Calculations on tetragonal (P42/nmc) HfO2 with Ti on 3.12% of the cation sites (stress-free, one quasi-random Hf31TiO64 cell) with r2SCAN (remark: not checked against measurements) yield a shortest edge of the pseudocubic cell of 5.054 Å, a middle edge of the pseudocubic cell of 5.054 Å and a longest edge of the pseudocubic cell of 5.203 Å.
Calculations on Hf$_{0.5}$Zr$_{0.5}$O$_2$ in the tetragonal P42/nmc structure with Sc replacing 6.25% of the cations, charge-balanced by vacancies on 1.56% of the O sites (clamped to the polar phase's (001) plane at -2% biaxial strain, in its own lowest orientation, one quasi-random Hf15Zr15Sc2O63 cell) with PBEsol (remark: not checked against measurements) yield a shortest edge of the pseudocubic cell of 4.933 Å, a middle edge of the pseudocubic cell of 5.092 Å and a longest edge of the pseudocubic cell of 5.128 Å.
Calculations on tetragonal (P42/nmc) ZrO2 with Sc on 6.25% of the cation sites and compensating vacancies on 1.56% of the O sites (clamped to the polar phase's (111) plane at +3% biaxial strain, in its own lowest orientation, one quasi-random Zr30Sc2O63 cell) with PBEsol (remark: not checked against measurements; the tetragonal cell is distorted, and is tetragonal only on average) yield a shortest edge of the pseudocubic cell of 5.119 Å, a middle edge of the pseudocubic cell of 5.131 Å and a longest edge of the pseudocubic cell of 5.232 Å.
Calculations on polar o-ZrO$_2$ with 6.25% of the cations replaced by Si (clamped to the polar phase's (001) plane at 0% biaxial strain, in its own lowest orientation, one quasi-random Zr30Si2O64 cell) with r2SCAN (remark: not checked against measurements) yield a shortest edge of the pseudocubic cell of 5.060 Å, a middle edge of the pseudocubic cell of 5.065 Å and a longest edge of the pseudocubic cell of 5.328 Å.
Calculations on tetragonal (P42/nmc) HfO2 with Al on 12.5% of the cation sites and compensating vacancies on 3.12% of the O sites, with the dopants filling adjacent cation planes in turn, normal to the polar phase's a axis (stress-free, Hf28Al4O62 cell) with HSE06 (remark: not checked against measurements; the tetragonal cell is distorted, and is tetragonal only on average) yield a shortest edge of the pseudocubic cell of 5.023 Å, a middle edge of the pseudocubic cell of 5.068 Å and a longest edge of the pseudocubic cell of 5.148 Å.
Calculations on Ge-doped antipolar orthorhombic Pbca Hf$_{0.5}$Zr$_{0.5}$O$_2$ with 6.25% of the cation sites occupied by Ge (clamped to the polar phase's (001) plane at +1% biaxial strain, in its own lowest orientation, one quasi-random Hf15Zr15Ge2O64 cell) with LDA (remark: not checked against measurements) yield a shortest edge of the pseudocubic cell of 4.907 Å, a middle edge of the pseudocubic cell of 5.027 Å and a longest edge of the pseudocubic cell of 5.266 Å.
With PBEsol, we obtain for HfO$_2$ with the monoclinic P21/c structure and dual cation substitution by Lu (3.12%) and Nb (3.12%) (stress-free, one quasi-random Hf30LuNbO64 cell) (remark: not checked against measurements) a shortest edge of the pseudocubic cell of 5.100 Å, a middle edge of the pseudocubic cell of 5.177 Å and a longest edge of the pseudocubic cell of 5.273 Å.
With LDA, we obtain for tetragonal Hf$_{0.5}$Zr$_{0.5}$O$_2$:Ce (P42/nmc, Ce at 6.25% of cations) (clamped to the polar phase's (111) plane at +2% biaxial strain, in its own lowest orientation, one quasi-random Hf15Zr15Ce2O64 cell) (remark: not checked against measurements; the tetragonal cell is distorted, and is tetragonal only on average) a shortest edge of the pseudocubic cell of 5.055 Å, a middle edge of the pseudocubic cell of 5.097 Å and a longest edge of the pseudocubic cell of 5.184 Å.